Calculated properties

Q: What does r²SCAN+rVV10 give for a C atom (in CH3; bonded to 3 H, and to 3 Ru of the surface) of reacted ZnMe2 (split into CH3Zn (on Ru) and CH3 (on Ru)) on clean Ru(0001) (coverage 0.99 per nm²) (remark: other products may be lower)?
A: The shortest bond length C-H is 1.11 Å, the longest bond length C-H is 1.12 Å, the shortest bond length C-Ru (to the surface) is 2.28 Å, the longest bond length C-Ru (to the surface) is 2.29 Å and the height above the adsorbate-free surface's top heavy atom is 1.7 Å.

Task: estimate the r²SCAN + a wind-force scattering model result for the vacancy-mediated Zr self-diffusion jump in zirconium silicide ZrSi in No. 63 (3.38 Å jump with fractional vector -0.5, -0.21, -0.5) (remark: this method missed its lab check; its sign is often wrong in transition metals).
Answer: electron-wind coefficient K, the wind's effective charge times the resistivity (negative if pushed along the electron flow) (current along the jump) 172 μΩ cm, electron-wind coefficient K, the wind's effective charge times the resistivity (negative if pushed along the electron flow) (current along a) 334 μΩ cm, electron-wind coefficient K, the wind's effective charge times the resistivity (negative if pushed along the electron flow) (current along b) 104 μΩ cm and electron-wind coefficient K, the wind's effective charge times the resistivity (negative if pushed along the electron flow) (current along c) 92 μΩ cm

Q: What does r2SCAN give for CsCl-type NiAl(110) on both sides of 7 atomic planes of N-terminated rock-salt TaN(111) (listed from the bottom up, matched at 8:11:8 surface cells, strained by up to 2.4%, each crystal's close-packed rows turned from the last one's by 8° then 8°) (remark: this method missed its lab check; an idealized interface; a lower structure may exist)?
A: The work of adhesion (between the TaN and the upper NiAl) is 1.28 J/m².

Q: What does r²SCAN+rVV10 give for RuO4 adsorbed on bare tetragonal W2N(001), of the β-Mo2N type (1.46 nm² cell) (remark: the slab has a lower form)?
A: The change in the cell's dipole moment on adsorption (positive if its positive end points outward) is -0.51 e Å, the change in work function on adsorption is 0.61 eV, the zero-point correction to the adsorption energy is 0.03 eV and the harmonic entropy of adsorption (250 °C, 1 bar) is -198 J/(mol K).

Q: What does B3LYP-D4/C-PCM with no outer waters give for aqueous [ReO3Cl(OH)(H2O)]⁻ (distorted octahedral, singlet)?
A: The O-H bond length of the most positive H is 0.972 Å, the zero-point energy is 127.7 kJ/mol and the coordination number of Re is 6.

Task: estimate the r²SCAN+rVV10 result for a C atom (in C6H18N3Ti; bonded to 3 H and N; C-N 1.44 Å) of the adsorbed product of the step Ti(NMe2)4 → Ti(NMe2)3* + NMe2* on bare Mo(110) (coverage 0.89 per nm²) (remark: the product may have lower forms).
Answer: shortest bond length C-H 1.09 Å, longest bond length C-H 1.10 Å and height above the adsorbate-free surface's top heavy atom 3.9 Å

Task: estimate the r²SCAN+rVV10 result for beryllium- and tantalum-doped TiO$_2$ anatase (1 Be and 2 Ta in place of titanium in 8 formula units) (lowest arrangement found, stress-free, space group P1) (remark: not checked against measurements).
Answer: share of O in the valence band edge 0.97 and share of Ti in the conduction band edge 0.93

Task: estimate the PBEsol result for polar orthorhombic (Pca21) Hf$_{0.5}$Zr$_{0.5}$O$_2$ with Ti on 3.12% of the cation sites (stress-free, one quasi-random Zr16Hf15TiO64 cell, uniform polarization reversal with oxygen crossing the cation planes, through Pbcm) (remark: the same calculation in r2SCAN+rVV10 missed its lab check; real films switch at far lower fields).
Answer: intrinsic coercive field from the path's steepest slope (forward) 15.3 MV/cm and intrinsic coercive field from the path's steepest slope (backward) 15.3 MV/cm